Q: What does r2SCAN+rVV10 give for a substrate-free HfO2 film with a thickness of 6 cation layers, cut parallel to the (001) plane of the polar Pca21 crystal (polar c axis, 1×2 supercell, 3 F⁻ adsorbed on the positive surface and as many O replaced by F on the negative surface per 52 Å² cell) (remark: not checked against measurements; it may have no barrier to the lower form; only metastable)?
A: The cation layer 1 effective coordination number (layers numbered from the +P face) is 5.8, the cation layer 2 effective coordination number (layers numbered from the +P face) is 6.7, the cation layer 3 effective coordination number (layers numbered from the +P face) is 6.7, the cation layer 4 effective coordination number (layers numbered from the +P face) is 6.7, the cation layer 5 effective coordination number (layers numbered from the +P face) is 6.7 and the cation layer 6 effective coordination number (layers numbered from the +P face) is 5.5.

Q: What does r2SCAN+rVV10 give for the reaction MoO2Cl2 → MoO2Cl* + Cl* on hydroxylated monoclinic ZrO2(-111), with 4.5 bridging OH per nm² (1.33 nm² cell) (remark: other bonds change too)?
A: The interatomic distance across the newly formed Mo–O bond in the relaxed product is 1.75 Å and the interatomic distance across the newly formed Cl–Zr bond in the relaxed product is 2.59 Å.

Q: What does r2SCAN+rVV10 give for an N atom (bonded to C) of intact adsorbed CN on bare Cu(111) (coverage 1.14 per nm²)?
A: The d(N–C) is 1.18 Å and the z coordinate relative to the highest non-hydrogen atom of the slab without adsorbate is 2.6 Å.

Q: What does binary-encounter-Bethe (BEB) theory on Hartree-Fock orbitals with an ωB97M-V threshold give for gaseous MoOBr3 (name: tribromooxomolybdenum) (remark: not checked against measurements; its ionization threshold is unsure; Hartree-Fock's electronic state may differ from DFT's)?
A: The maximum total EI cross section is 15.9 Å² and the electron energy at the ionization cross section maximum is 70 eV.

Task: estimate the harmonic transition-state theory on optB88-vdW//rev-vdW-DF2 result for CH3NH* dissociation into CH3* and NH* on the Al/Ni-terminated NiAl(110) surface (remark: the same calculation in rev-vdW-DF2 missed its lab check on barriers).
Answer: log10(k_f/s⁻¹) at 200 °C -3.5, log10(k_f/s⁻¹) at 300 °C -0.6, log10(k_f/s⁻¹) at 400 °C 1.5 and log10 of the reverse rate coefficient in s⁻¹ per surface site at 300 °C, for unit coverages of the reacting species -1.8

Task: estimate the ωB97M-V/SMD//B3LYP-D4 with no outer waters result for [ScF(H2O)5]²⁺(aq) (octahedral structure, 2S + 1 = 1).
Answer: Sc–F Wiberg bond index 0.73, minimum Sc–water Wiberg bond order 0.32 and greatest Sc–O_w Wiberg index among the water ligands 0.39

Q: What does rev-vdW-DF2 give for an adlayer of atomic O on Si-terminated MnP-type RhSi(011) (axes b < a < c) (1.58 nm² cell) (remark: not checked against measurements; the surface itself rearranges; at best metastable in rev-vdW-DF2; may be far too high, as forms that rebuild the surface were set aside)?
A: The integral formation energy per adsorbate at 15.2 nm⁻², referred to gaseous O2 is -2.20 eV.

Task: estimate the scalar-relativistic r2SCAN result for the isolated neutral V–Bi diatomic system (lowest-energy electronic solution found, interaction potential in units of the bare nucleus–nucleus Coulomb energy) (remark: not checked against measurements; r2SCAN's free V atom has a configuration that isn't the lowest in CCSD(T); lacks spin-orbit coupling, which matters here).
Answer: screening function at r = 1 Å 0.00724, screening function at r = 1.1 Å 0.00536, screening function at r = 1.2 Å 0.00393, screening function at r = 1.3 Å 0.00282, screening function at r = 1.4 Å 0.00202 and screening function at r = 1.5 Å 0.00142

Q: What does HISS give for an As dangling bond (backed by one As, one Ga and one In) near the interface of Al2O3 on As-terminated In0.5Ga0.5As(001) (1.4 Å into the In0.5Ga0.5As from interface 2, the lower As-terminated (001) face of In0.5Ga0.5As against Al2O3, total charge 0, reaction: among the atoms of As• + HCl, a step that breaks As-H and forms As-H) (remark: one path at one site in one model; a more direct path may be much lower; the dangling bond's spin starts on another atom; not checked against measurements)?
A: The E_TS − E_IS is 1.67 eV and the backward barrier is 1.69 eV.

Q: What does HSE06 on r2SCAN+rVV10 geometries give for cubic rocksalt (B1) GaN with 50% scandium substitution on the cation sublattice (cell and ions relaxed to zero stress, single Ga24Sc24N48 SQS cell) (remark: not checked against measurements)?
A: The VBO vs. wurtzite phase, anion-site alignment is 0.67 eV and the conduction band minimum relative to that of the wurtzite phase, anion-aligned is -0.67 eV.

Q: What does r2SCAN on r2SCAN+rVV10 geometries give for a surface O atom (bonded to 4 Mg, and to Hf of the adsorbate; 0.5 Å above the adsorbate-free surface's top heavy atom) beside intact adsorbed HfCl4 on bare MgO(100) (coverage 0.71 per nm²) (remark: a bond of the surface opens)?
A: The Bader atomic charge q(O) in the electronic ground state is -1.43 e and the Q_Bader of O (final state, incl. core-hole charge) is -0.86 e.

Q: What does RPBE//r2SCAN+rVV10 give for an inhibitor layer of 1,3-dimethylimidazol-2-ylidene (bound by IMe → C5H7N2* + ½ H2) on clean W(110) (1.48 nm² supercell) (remark: r2SCAN+rVV10 missed its lab check on layers' densities and losses; the full layer is bonded otherwise than a lone molecule)?
A: The reaction energy per added molecule from 2.7 to 3.4 per nm² is -0.29 eV and the reaction energy per added molecule from 3.4 to 4 per nm² is 1.84 eV.

Task: estimate the HSE06 result for Ta substituting for Mo (Ta_Mo) in alpha-MoTe2 (remark: this method missed its lab check).
Answer: highest thermodynamically stable charge state 0.00 e and lowest stable net charge -1 e

Q: What does r2SCAN ΔSCF give for an O atom (bonded to 3 Hf at 2.03 to 2.16 Å; 2.2 Å from the defect's centre; 4.1 Å into the amorphous HfO2 from the electrode's outer plane) at an O vacancy (4.2 Å into the amorphous HfO2 from the electrode's outer plane) in a stack of amorphous HfO2 sandwiched between TiN(001) electrodes with 5.2 additional O atoms/nm² (remark: atoms' shifts narrowly missed their lab check; one small model of the interface; the stack has a lower, rebuilt form; includes a wider rearrangement of the stack)?
A: The O 1s core-level shift (CLS) referenced to the same atom in the defect-free cell is 0.95 eV.

Q: What does r2SCAN+rVV10 give for the etch step (*O)2(*S)SiF + H2O(g) → (*O)2SiF(OH) + *SH (H2O breaking the Si-S back bond; S in place of one of the site's O neighbours) on hydroxylated (101) face of α-cristobalite (SiO2) bearing 4.9 Q³ silanols per nm² (1.63 nm² surface cell)?
A: The outward dipole moment of the cell with the products adsorbed, relative to the unreacted surface is 0.23 e Å.

Task: estimate the a collision-limit estimate on PBE0-D3(BJ) result for the gas-phase reaction Ru(chd)(CO)3 → Ru(chd)(CO)2 + CO (chd: 1,3-cyclohexadiene) (remark: not checked against measurements).
Answer: maximum possible log10 k∞ at 200 °C, k∞ in s⁻¹ -1.1, maximum possible log10 k∞ at 300 °C, k∞ in s⁻¹ 2.3 and maximum possible log10 k∞ at 400 °C, k∞ in s⁻¹ 4.7

Task: estimate the RPBE//r2SCAN+rVV10 result for the reaction HCl(g) → Cl(surface) + 1/2 H2(g) on initially unpassivated TiN(100) with chlorine adsorbed to an areal density of 16.8 atoms/nm² (0.71 nm² surface cell) (remark: not checked against measurements; a rebuilt layer, which a real surface needn't reach; the slab may be too thin).
Answer: mean ΔE_rxn from zero up to this coverage -0.36 eV

Q: What does rev-vdW-DF2//r2SCAN+rVV10 give for MoO2Cl2 on 2×1-reconstructed Si0.5Ge0.5(100) with both atoms of each dimer capped by one H (adsorbed as the whole molecule, 0.82 per square nanometre) (remark: not checked against measurements; one random arrangement of the alloy; at best metastable, as a reacted form is lower in r2SCAN+rVV10)?
A: The E_ads (negative for stable adsorption) is -0.39 eV.

Task: estimate the r2SCAN + spin-orbit coupling + Boltzmann transport with a constant mean free path result for Rh2Ge (Pnma) (r2SCAN structure, axes b < a < c) (remark: not checked against measurements).
Answer: three-axis average of the transverse orbital MR at a field-mean free path product of 100 T nm 2.8 %, three-axis average of the transverse orbital MR at a field-mean free path product of 1000 T nm 68 %, longitudinal orbital magnetoresistance Δρ/ρ at Bℓ = 100 T nm, averaged over three axes 0.97 % and longitudinal orbital magnetoresistance Δρ/ρ at Bℓ = 1000 T nm, averaged over three axes 18 %

Q: What does ωB97M-V//ωB97X-D3(BJ) give for gaseous Co(NMe2)2 (name: bis(dimethylamido)cobalt) (remark: a ground state's spin is unsure; spin-contaminated)?
A: The energy of the optimised cation relative to the vertically ionised molecule is -0.15 eV.

Q: What does harmonic transition-state theory on RPBE//rev-vdW-DF2 give for the reaction of adsorbed Si2H6 with adsorbed Cl to give adsorbed SiH3SiH2 and adsorbed HCl on Rh(111) pre-covered with 6.0 Cl atoms per nm² (surface cell area 1.01 nm²) (remark: it may split as it lands; the path may rise further; only an estimate, as no saddle converged)?
A: The log10 of the site-normalized forward rate constant in s⁻¹ at unit coverages, 200 °C is 2.8, the log10 of the site-normalized forward rate constant in s⁻¹ at unit coverages, 300 °C is 4.2 and the log10 of the site-normalized forward rate constant in s⁻¹ at unit coverages, 400 °C is 5.2.

Q: What does r2SCAN + spin-orbit coupling give for LaCu4P3 (P4/nmm) (r2SCAN-optimized geometry)?
A: The ρ₀λ product along a (constant mean free path approximation) is 31.3 ×10⁻¹⁶ Ω m², the ρλ along the c axis at constant λ is 39.3 ×10⁻¹⁶ Ω m² and the ρλ product (constant mean free path, from the direction-averaged conductivity) is 33.6 ×10⁻¹⁶ Ω m².

Task: estimate the r2SCAN result for an O atom (bonded to 3 Ga; 3.76 Å from the defect) at an O vacancy holding one H (charge +1; as H on metal; the missing O was bonded to 1 Ga and 2 Zn; nearest metals Ga at 1.6 Å, Zn at 2.0 Å, Zn at 2.1 Å, Zn at 3.4 Å and Ga at 3.6 Å) in low-density non-crystalline InGaZnO4 (mass density 5.24 g/cm³) (remark: such values missed their lab check; a learned potential made the glass).
Answer: ¹⁷O quadrupole coupling constant (C_Q) 4.28 MHz and η (EFG) 0.72

Task: estimate the rev-vdW-DF2 result for an ordered monolayer of the carboxylic acid C19H38O2 (R-COOH → RCOO* + ½ H2, R = octadecyl) on bare Ag(111) (5.56 molecules per nm², 2 per cell) (remark: this kind of calculation missed its lab check).
Answer: d_SAM (top uncoated-surface atom to top adsorbate atom, excl. H) 23.6 Å

Q: What does a collision-limit estimate on CCSD(T)//PBE0-D3(BJ) give for the gas-phase reaction HfF4(SMe2) → HfF4 + Me2S (remark: not checked against measurements)?
A: The maximum possible log10 k∞ at 200 °C, k∞ in s⁻¹ is 9.4, the maximum possible log10 k∞ at 300 °C, k∞ in s⁻¹ is 10.8 and the maximum possible log10 k∞ at 400 °C, k∞ in s⁻¹ is 11.8.

Task: estimate the B2GP-PLYP-D3(BJ)//ωB97X-D3(BJ) result for the gas-phase dissociative electron attachment e⁻ + C3H8 → nPr⁻ + H (parent molecule: propane) (remark: not checked against measurements).
Answer: thermodynamic energy threshold E_thr at 0 K 4.34 eV

Q: What does r2SCAN + transition-state theory with r2SCAN vibrations give for CaSi2 (R-3m) (Si-rich by 0.2 at.%) (remark: this method missed its lab check on diffusion in compounds; a lower path may exist)?
A: The in-plane (basal) diffusion activation energy Q of Ca at 300 °C (net atomic transport, not tracer) is 1.16 eV, the common logarithm of the basal-plane net-transport diffusivity (not the tracer value) of calcium in cm²/s at 100 °C is -19.3, the common logarithm of the basal-plane net-transport diffusivity (not the tracer value) of calcium in cm²/s at 300 °C is -14.0, the common logarithm of the basal-plane net-transport diffusivity (not the tracer value) of calcium in cm²/s at 400 °C is -12.4, the D_0 of Ca for net transport (not tracer), ⟂ c is 0.0002 cm²/s and the V_a of basal-plane D_Ca (net-transport diffusivity, not tracer) is -0.44 atomic volumes.

Q: What does ωB97M-V//ωB97X-D3(BJ) give for the gas-phase fragmentation of AlCl(SH)⁺ to Cl⁺ and neutral Al(SH) (remark: not checked against measurements)?
A: The dissociation energy at 0 K is 8.78 eV.

Q: What does RPBE//rev-vdW-DF2 give for the loss of CO* from Ir(CO)* to leave Ir* on the Si-terminated (011) facet of IrSi (axes chosen so that b < a < c) (remark: this method puts whole depositions too far uphill)?
A: The surface reaction energy ΔE, each adsorbate in its own cell is 1.11 eV.

Q: What does harmonic transition-state theory on RPBE//rev-vdW-DF2 give for the reaction Pt(MeCp)(CH3)3* + H* → Pt(CH3)3* + MeCpH* on Si-terminated PtSi(011) (axes b < a < c) (MeCpH: 1-methylcyclopentadiene) (remark: the saddle is only one stage's, and another may be higher; a much lower path may exist; DFT didn't follow the whole path)?
A: The log10 of the site-normalized forward rate constant in s⁻¹ at unit coverages, 200 °C is -5.4, the log10 of the site-normalized forward rate constant in s⁻¹ at unit coverages, 300 °C is -2.5, the log10 of the site-normalized forward rate constant in s⁻¹ at unit coverages, 400 °C is -0.4 and the log10 of the reverse rate coefficient in s⁻¹ per surface site at 300 °C, for unit coverages of the reacting species is -15.6.

Q: What does rev-vdW-DF2//r2SCAN+rVV10 give for the reaction Mo(NtBu)2(NMe2)2 → Mo(NtBu)2(NMe2)* + NMe2* (with further changes of bonds; Mo(NtBu)2(NMe2)2 = bis(tert-butylimido)bis(dimethylamido)molybdenum) on Cu2O(100) model of the Cu native oxide, with 5.6 bridging OH sites per nm² (1.43 nm² supercell) (remark: r2SCAN+rVV10 missed its lab check on barriers; a lower path may exist)?
A: The ΔE‡ (from the adsorbed state) is 1.08 eV and the saddle-point energy relative to the isolated reactants is 0.06 eV.

Task: estimate the ωB97M-V//ωB97X-D3(BJ) result for gaseous Rh(NH2)3 (name: triamidorhodium) (remark: not checked against measurements).
Answer: IE_v 7.93 eV, AIE 7.95 eV and adiabatic electron affinity (AEA) 0.72 eV